Calculated properties

r²SCAN+U run on Br12Ce7Ir (R-3, rhombohedral) finished: E_form = -1.98 eV atom⁻¹
r2SCAN run on Cu2InSr5 (I4/mcm, tetragonal) finished: E_form = -0.17 eV atom⁻¹
r2SCAN run on B2Ru5SiTi2 (P4/mbm, tetragonal) finished: E_form = -0.74 eV atom⁻¹
r2SCAN run on GaIr3Zn2 (Cmmm, orthorhombic) finished: E_form = -0.33 eV atom⁻¹
r2SCAN run on Co6CuSc12 (Im-3, cubic) finished: E_form = -0.13 eV atom⁻¹
r2SCAN run on CsF6Rh (R-3, rhombohedral) finished: E_form = -2.09 eV atom⁻¹
r2SCAN run on Ba3InSi (C2/m, monoclinic) finished: E_form = -0.40 eV atom⁻¹
r2SCAN run on NiPd14Ag (Amm2) finished: E_form = 0.02 eV atom⁻¹
r2SCAN run on Na2O4Rb2Si (Pbca, orthorhombic) finished: E_form = -2.23 eV atom⁻¹
r2SCAN run on AgS4Sc6 (Cmcm, orthorhombic) finished: E_form = -1.61 eV atom⁻¹
r2SCAN run on NbSb4V (Cm, monoclinic) finished: E_form = -0.20 eV atom⁻¹
r²SCAN+rVV10 run on Mg2Rb2S2Se (C2/m, monoclinic) finished: E_form = -1.51 eV atom⁻¹
r²SCAN+rVV10 run on As4LaScY2 (P2/m, monoclinic) finished: E_form = -1.72 eV atom⁻¹
r2SCAN run on Ge2Hf2Sc (P4/mbm, tetragonal) finished: E_form = -0.74 eV atom⁻¹
r2SCAN run on CsPb2IF4 (P4/mmm) finished: E_form = -2.33 eV atom⁻¹
r2SCAN run on La2NiHfS5 (Cmc21) finished: E_form = -1.98 eV atom⁻¹